Computed values

RbLaS₂ (#166), -0.8% uniaxial strain along [0001] | PBEsol | electron effective mass 0.64 m_e
ordered Sn₀.₇₅Si₀.₂₅O₂ (#148), +2% uniaxial strain along [11-20] | r2SCAN | electron effective mass 0.21 m_e
Zn₆SSe₃Te₂ (#156) | PBE | electron effective mass 0.08 m_e
SiGe (C2/c) | PBE (remark: doubtful) | electron effective mass 0.27 m_e